Formula, Symmetry, Method, Bulk modulus [GPa]
GeSi₃C₃Sn, Amm2, PET-OMat-S (machine-learned potential), 131